DFT results

| compound | space group | method | result |
|---|---|---|---|
| triclinic AmI4 | P-1 | r2SCAN+rVV10 | m(Am) 6.09 Bohr magnetons |
| tetragonal Ni2PdPtGe2 | P4mm | r2SCAN | optical reflectivity R at 450 nm 48 %; optical reflectivity R at 550 nm 53 %; optical reflectivity R at 633 nm 53 %; optical reflectivity R at 650 nm 53 % |
| CoBO3 | P-1 | r2SCAN+U | separation of the two highest valence bands in the VBM spin channel 0.04 eV |
| orthorhombic CrCoNiRh | Pmmm | r2SCAN | ε″ (interband, 3 eV) 18; ε″ (interband, 5 eV) 5.7 |
| SrCaGeS4 | P21/m | r2SCAN | Ge 4s PDOS per atom integrated over occupied states 1.1; occupied Ge 4s band centre relative to the VBM -10.22 eV; Ge 4p PDOS per atom integrated over occupied states 2.3; S 3p PDOS per atom integrated over occupied states 5.0; occupied S 3p band centre relative to the VBM -2.02 eV |
| hexagonal Hf3Zr3MnBi2 | P-62m | r2SCAN | average QTAIM atomic volume of Hf 20.2 Å^3; average QTAIM atomic volume of Zr 17.8 Å^3; average QTAIM atomic volume of Mn 21.8 Å^3; average QTAIM atomic volume of Bi 32.0 Å^3 |
| rhombohedral HfGe(BO3)2 | R-3 | r2SCAN + spin-orbit coupling | valence-band spin splitting 0.00 meV; spin-splitting parameter α of the valence band 0.00 eV Å; CB spin splitting 0.00 meV; conduction band spin splitting parameter αc 0.00 eV Å |
| orthorhombic lanthanum(III) iodide | Cmcm | r2SCAN+rVV10 | effective electron mass in the a direction 1.3 m₀; effective mass of electrons along the crystallographic b axis 1.5 m₀; me*[001] 1.5 m₀ |